Computed values

formula	space group	method	bulk modulus K [GPa]
Cd5OS4	I-4m2	DFT-PBEsol	68